{"formula": "amorphous InGaZnO4", "case": "Ga atom (bonded to 4 O; 2.89 Å from the defect) at an O vacancy (charge +2; the missing O was bonded to 2 In, 1 Ga and 1 Zn; nearest metals In at 2.3 Å, In at 2.3 Å, Zn at 2.5 Å, Ga at 2.9 Å and Ga at 3.2 Å)", "xc": "r²SCAN", "remark": "such values missed their lab check; a learned potential made the glass", "⁷¹Ga quadrupole coupling constant (C_Q) [MHz]": 28.2, "ηQ": 0.69}
{"formula": "amorphous Ga2O3", "case": "Ga atom (bonded to 5 O; 3.86 Å from the defect) at an O vacancy (charge 0; the missing O was bonded to 3 Ga; nearest metals Ga at 1.6 Å, Ga at 1.6 Å, Ga at 1.9 Å, Ga at 3.4 Å and Ga at 3.5 Å)", "xc": "LAK on r²SCAN geometries", "remark": "such values missed their lab check; a learned potential made the glass", "⁷¹Ga quadrupole coupling constant (C_Q) [MHz]": 25.3}
{"formula": "amorphous Ga-Zn-O with Ga:Zn = 1:2", "case": "Ga atom (bonded to 4 O at 1.83 to 1.85 Å), defect-free, quenched sample 1", "xc": "r²SCAN with semicore states", "remark": "such values missed their lab check; a learned potential made the glass", "⁷¹Ga quadrupole coupling constant (C_Q) [MHz]": -8.0}
{"formula": "amorphous In-Ga-O with In:Ga = 2:1", "case": "Ga atom (bonded to 4 O; 4.00 Å from the defect) at an O vacancy holding two H (charge +2; as one H on metal and a hydroxyl; the missing O was bonded to 3 In and 1 Ga; nearest metals In at 2.1 Å, Ga at 2.1 Å, In at 2.4 Å, In at 2.6 Å and In at 3.3 Å)", "xc": "LAK on r²SCAN geometries", "remark": "such values missed their lab check; a learned potential made the glass", "⁷¹Ga quadrupole coupling constant (C_Q) [MHz]": 8.8}
{"formula": "amorphous 1:4:1 indium-gallium-zinc oxide", "case": "Ga atom (bonded to 5 O; 3.44 Å from the defect) at interstitial H (charge -1; as H on metal; nearest metals Zn at 1.6 Å, Ga at 1.8 Å, Ga at 2.7 Å, Ga at 3.4 Å and Ga at 3.4 Å)", "xc": "r²SCAN", "remark": "such values missed their lab check; a learned potential made the glass; usually not the lowest form at this charge", "⁷¹Ga quadrupole coupling constant (C_Q) [MHz]": 11.9, "ηQ": 0.10}
{"formula": "amorphous 2:2:1 indium-gallium-zinc oxide", "case": "Ga atom (bonded to 5 O at 1.85 to 2.22 Å), defect-free, quenched sample 5", "xc": "HSE06 on r²SCAN geometries", "remark": "such values missed their lab check; a learned potential made the glass", "⁷¹Ga quadrupole coupling constant (C_Q) [MHz]": -12.4}
{"formula": "amorphous In-Ga-Zn oxide (In:Ga:Zn = 1:3:2)", "case": "Ga atom (neighbours O at 1.80, 1.81 and 1.81 Å; H at 1.72 Å; nearest metal Zn at 2.97 Å; 1.72 Å from the defect) at an O vacancy holding one H (charge -1; as H on metal; the missing O was bonded to 2 In, 1 Ga and 1 Zn; nearest metals Ga at 1.8 Å, In at 1.9 Å, Zn at 2.6 Å, In at 3.0 Å and Ga at 3.6 Å)", "xc": "HSE06 on r²SCAN geometries", "remark": "such values missed their lab check; a learned potential made the glass; it may ionize in a larger cell; metals trap two of the electrons, and in HSE06 such forms are almost never as stable as charge +1", "⁷¹Ga quadrupole coupling constant (C_Q) [MHz]": 27.6, "ηQ": 0.33}
{"formula": "amorphous In-Ga-O with In:Ga = 1:2", "case": "Ga atom (bonded to 4 O at 1.81 to 1.89 Å) (the 2nd highest in coupling of 3 such), defect-free, quenched sample 2", "xc": "LAK on r²SCAN geometries", "remark": "such values missed their lab check; a learned potential made the glass", "⁷¹Ga quadrupole coupling constant (C_Q) [MHz]": -15.4}
{"formula": "amorphous 1:1:2 indium-gallium-zinc oxide", "case": "Ga atom (bonded to 4 O; 3.21 Å from the defect) at an O vacancy holding one H (charge +1; as H on metal; the missing O was bonded to 1 Ga and 2 Zn; nearest metals Zn at 1.7 Å, Zn at 1.8 Å, Ga at 2.6 Å, Zn at 3.1 Å and Ga at 3.2 Å)", "xc": "LAK on r²SCAN geometries", "remark": "such values missed their lab check; a learned potential made the glass", "⁷¹Ga quadrupole coupling constant (C_Q) [MHz]": 13.8}
{"formula": "amorphous In-Ga-O with In:Ga = 1:1", "case": "Ga atom (bonded to 4 O; 2.34 Å from the defect) at interstitial H (charge -1; as H on metal; nearest metals In at 1.8 Å, Ga at 2.3 Å, Ga at 2.9 Å, In at 3.0 Å and Ga at 3.2 Å)", "xc": "LAK on r²SCAN geometries", "remark": "such values missed their lab check; a learned potential made the glass; usually not the lowest form at this charge", "⁷¹Ga quadrupole coupling constant (C_Q) [MHz]": -24.7}
{"formula": "amorphous 5:1:6 indium-gallium-zinc oxide", "case": "Ga atom (neighbours O at 1.81, 1.82 and 1.84 Å; H at 1.65 Å; nearest metal In at 3.10 Å; 1.65 Å from the defect) at an O vacancy holding one H (charge +1; as H on metal; the missing O was bonded to 1 In, 1 Ga and 1 Zn; nearest metals Ga at 1.8 Å, In at 2.0 Å, Zn at 2.8 Å, In at 3.4 Å and Zn at 3.7 Å)", "xc": "HSE06 on r²SCAN geometries", "remark": "such values missed their lab check; a learned potential made the glass", "⁷¹Ga quadrupole coupling constant (C_Q) [MHz]": 14.7, "ηQ": 0.81}
{"formula": "amorphous In-Ga-O with In:Ga = 3:1", "case": "Ga atom (bonded to 4 O; 2.08 Å from the defect) at an O vacancy (charge +2; the missing O was bonded to 1 In and 2 Ga; nearest metals Ga at 2.0 Å, Ga at 2.1 Å, In at 2.2 Å, Ga at 3.2 Å and In at 3.2 Å)", "xc": "r²SCAN", "remark": "such values missed their lab check; a learned potential made the glass", "⁷¹Ga quadrupole coupling constant (C_Q) [MHz]": -16.5, "ηQ": 0.87}
{"formula": "amorphous 3:2:1 indium-gallium-zinc oxide", "case": "Ga atom (bonded to 4 O at 1.83 to 1.88 Å), defect-free, quenched sample 1", "xc": "HSE06 on r²SCAN geometries", "remark": "such values missed their lab check; a learned potential made the glass", "⁷¹Ga quadrupole coupling constant (C_Q) [MHz]": 18.3}
{"formula": "amorphous 1:2:1 indium-gallium-zinc oxide", "case": "Ga atom (bonded to 4 O; 3.43 Å from the defect) at interstitial H (charge -1; as H on metal; nearest metals In at 1.8 Å, In at 2.6 Å, In at 3.2 Å, In at 3.4 Å and Ga at 3.4 Å)", "xc": "r²SCAN", "remark": "such values missed their lab check; a learned potential made the glass; usually not the lowest form at this charge", "⁷¹Ga quadrupole coupling constant (C_Q) [MHz]": -13.7, "ηQ": 0.82}
{"formula": "amorphous 1:3:6 indium-gallium-zinc oxide", "case": "Ga atom (bonded to 4 O at 1.82 to 1.91 Å), defect-free, quenched sample 3", "xc": "r²SCAN", "remark": "such values missed their lab check; a learned potential made the glass", "⁷¹Ga quadrupole coupling constant (C_Q) [MHz]": 14.3, "ηQ": 0.21}
{"formula": "amorphous Ga-Zn-O with Ga:Zn = 1:1", "case": "Ga atom (bonded to 4 O at 1.84 to 1.89 Å) (the lower in coupling of 2 such), defect-free, quenched sample 2", "xc": "r²SCAN", "remark": "such values missed their lab check; a learned potential made the glass", "⁷¹Ga quadrupole coupling constant (C_Q) [MHz]": -16.5, "ηQ": 0.44}
{"formula": "amorphous 1:1:4 indium-gallium-zinc oxide", "case": "Ga atom (bonded to 4 O; 3.53 Å from the defect) at interstitial H (charge -1; as a hydroxyl; nearest metals Zn at 2.2 Å, Zn at 2.7 Å, In at 2.7 Å, Zn at 2.7 Å and Zn at 2.8 Å)", "xc": "LAK on r²SCAN geometries", "remark": "such values missed their lab check; a learned potential made the glass; it may ionize in a larger cell; metals trap two of the electrons, and in HSE06 such forms are almost never as stable as charge +1", "⁷¹Ga quadrupole coupling constant (C_Q) [MHz]": 15.0}
{"formula": "amorphous In-Ga-Zn oxide (In:Ga:Zn = 2:3:1)", "case": "Ga atom (bonded to 4 O at 1.83 to 1.86 Å), defect-free, quenched sample 2", "xc": "HSE06 on r²SCAN geometries", "remark": "such values missed their lab check; a learned potential made the glass; the sign means little, as η is near 1", "⁷¹Ga quadrupole coupling constant (C_Q) [MHz]": 10.6}
{"formula": "amorphous Ga-Zn-O with Ga:Zn = 5:1", "case": "Ga atom (bonded to 5 O; 2.75 Å from the defect) at interstitial H (charge -1; as a hydroxyl; nearest metals Ga at 2.5 Å, Ga at 2.6 Å, Ga at 2.6 Å, Ga at 2.7 Å and Ga at 2.8 Å)", "xc": "LAK on r²SCAN geometries", "remark": "such values missed their lab check; a learned potential made the glass; metals trap two of the electrons, and in HSE06 such forms are almost never as stable as charge +1", "⁷¹Ga quadrupole coupling constant (C_Q) [MHz]": -9.8}